Calculated properties

[DFT-PBE] YAuCu4 (space group F-43m), +3% biaxial strain in the (001) plane: volume per atom = 15.6 Å^3/atom
[DFT-PBE] hexagonal DyLaRu6C4 (space group P6/mmm, #191), biaxial ε_∥ = +2.4%, (11-20) plane: total magnetic moment per atom = 0.40 μB per atom
[MACE-MPA-0 (machine-learned potential)] monoclinic Sc3Zn2InO8 (space group Cm, #8), biaxial ε_∥ = +0.5%, (010) plane: volume per atom = 12.9 Å^3/atom
[PBE0@PBE] trigonal MgGe2ZrO5 (space group P3m1, #156): calculated energy gap = 3.07 eV